compound; symmetry; theory; result
Ba5 Ge2 Sb1; I4/mcm, No. 140; r2SCAN; "normalized first moment of the occupied Sb 5s projected density of states about the VBM -8.77 eV; normalized first moment of the occupied Sb 5p projected density of states about the VBM -2.02 eV"
Cs2 Np1 Rh2 S6; C2/m, No. 12; r2SCAN+rVV10; "normalized first moment of the occupied Np 5f projected density of states about the VBM -0.49 eV; normalized first moment of the occupied S 3p projected density of states about the VBM -2.96 eV"